* otherwise H-covered Si(001)-2×1, strained by +3.0% in its plane, reaction Cl* + H* → HCl(g) (recombinative desorption) with one atom from each of two neighbouring top atoms that aren't dimerised (SiH-Cl and SiH-H), 2.51 nm² cell: transition-state theory on HSE06-D3(BJ)//r²SCAN+rVV10 (remark: r2SCAN+rVV10 missed its lab check on barriers; a lower path may exist) decadic logarithm of the kinetic constant for passing over the barrier, k in s⁻¹, at 400 °C -3.3, decadic logarithm of the kinetic constant for passing over the barrier, k in s⁻¹, at 600 °C 0.4, decadic logarithm of the kinetic constant for passing over the barrier, k in s⁻¹, at 800 °C 2.8, decadic logarithm of the kinetic constant for passing over the barrier, k in s⁻¹, at 1000 °C 4.4
* h-BN (P63/mmc), Mo on B's site, in the growth that favours it most, with chemical potentials relative to the elements of -0.05 eV for Mo and -1.64 eV for B: r²SCAN+rVV10 with HSE06 band edges (remark: not converged with the cell's size; an unsure finite-size correction; not checked against measurements) defect formation energy at the valence band maximum (q = +3) 2.58 eV, defect formation energy at the valence band maximum (q = +2) 1.94 eV
* isolated AlN(0001) slab of 4 cation planes built from the P6_3mc wurtzite phase, 2×2 cell, with 3 × (OH⁻ added on the positive face and H⁺ added on the negative face) per 33 Å² cell: one-shot HSE06 on r²SCAN+rVV10 orbitals and geometries (remark: not checked against measurements) surface formation energy (mean of both faces, relative to the crystal and free H2O at 0 K) -0.1 J/m^2, formation energy from bulk wurtzite (P63mc) and free H2O molecules at 0 K -14.9 meV per cation
* adsorbed gold cluster of 2 atoms on clean TiC(100), lowest form found, unreacted with the surface: RPBE (remark: the same calculation in r2SCAN+rVV10 missed its lab check) binding energy per atom relative to isolated adatoms (positive = bound) 0.45 eV, dissociation energy for loss of one atom as an isolated adatom 0.90 eV, energy per metal atom referenced to the bulk phase of the metal 0.48 eV, Eb/n relative to isolated gas-phase atoms (positive = bound) 1.97 eV
* slab model of the monoclinic ZrO2 (111) surface (P21/c, free-standing, 10 cation layers), bare: r²SCAN+rVV10 (remark: not checked against measurements) separation of cation layers 1 and 2 (layer 1 outermost, mean of the two faces) 2.833 Å, separation of cation layers 2 and 3 (layer 1 outermost, mean of the two faces) 2.845 Å, separation of cation layers 3 and 4 (layer 1 outermost, mean of the two faces) 2.843 Å, separation of cation layers 4 and 5 (layer 1 outermost, mean of the two faces) 2.842 Å, separation of cation layers 5 and 6 (layer 1 outermost, mean of the two faces) 2.842 Å
* aqueous oxidation of the Si-H bond of SiH-H on an edge of a ten-atom cage cut from silicon and capped with H, as on a (100) face (a cluster model of silicon) by H2O2, 3 further explicit waters, etchant at 1 mol/L, multistep oxidation: r²SCAN-D4/SMD//B3LYP-D4 (remark: this method missed its lab check) Δ‡G at 25 °C (greatest increase from the reactants or any preceding local minimum) 94.2 kJ mol⁻¹, base-10 logarithm of the per-bond Eyring rate in s⁻¹ at 25 °C and an etchant concentration of 1 mol L⁻¹ -3.7
* a-InGaZnO (In:Ga:Zn = 2:2:1), Ga atom (bonded to 5 O; 3.96 Å from the defect) at interstitial H (charge -1; as H on metal; nearest metals Ga at 1.8 Å, Zn at 1.9 Å, In at 2.0 Å, Ga at 3.3 Å and Zn at 3.7 Å): r2SCAN (remark: not checked against measurements; a learned potential made the glass; usually not the lowest form at this charge; without the cell's charged background, about 0.2 eV higher per unit of positive charge; with the core hole its sign may differ) initial-state Ga 1s binding energy relative to the average for gallium in the defect-free film -0.05 eV, initial-state gallium 1s core-electron binding energy minus that of the same atom without the defect 0.03 eV
* IrSi (Pnma), free-standing 0.42 nm thick (101) film, 6 atomic layers, both faces Ir-terminated and cut 0.21 Å above the next Si layer: RPBE on rescaled r²SCAN geometries (remark: this method missed its lab check on elements' work functions; partly reconstructed from the ideal cut) workfunction ϕ 4.92 eV
* otherwise Cl-terminated Si(001)-(2×1) with rebonded SB steps, reaction Br* + H* → HBr(g) (recombinative desorption) at two neighbouring rebonded atoms at a step's foot (Si-Br and Ge-H), 4.73 nm² cell: r²SCAN+rVV10 (remark: not checked against measurements) energy of reaction to the separated products 2.89 eV, ΔE_rxn (adsorbed products, before desorption) 2.31 eV, desorption energy of the volatile product 0.58 eV
* In4IrCa (Pmma), r2SCAN structure, axes b < c < a: LAK + Boltzmann transport with a constant mean free path (remark: the same calculation in r2SCAN missed its lab check) ordinary Hall coefficient R0 at 295 K in a weak field parallel to a (negative for electron-like carriers) 8.03 ×10⁻¹⁰ m³/C, weak-field ordinary Hall coefficient at 295 K with the magnetic field along the b axis 1.85 ×10⁻¹⁰ m³/C, ordinary part of the weak-field Hall coefficient at 295 K for H//c (RH < 0 if electron-like) 9.89 ×10⁻¹⁰ m³/C, direction-averaged initial slope dρ_H/dB of the ordinary Hall resistivity at 295 K (negative if electron-like) 6.59 ×10⁻¹⁰ m³/C
* Ga2Au (Fm-3m): RPBE lattice parameter a 6.2821 Å; vs experiment: a = 6.075 Å (fluorite type)
* amorphous SiO2 with 4.1 OH per nm², reaction OH* + PhSH → SPh* + H2O (PhSH = benzenethiol), 1.45 nm² cell: ωB97M-V//r²SCAN+rVV10 (remark: not checked against measurements; one patch of a glass that a learned potential made; the slab has a lower form) ΔE, separated reactants → adsorbed products -0.07 eV, reaction energy between isolated reactants and isolated products 0.19 eV, ΔE_des (gaseous product) 0.27 eV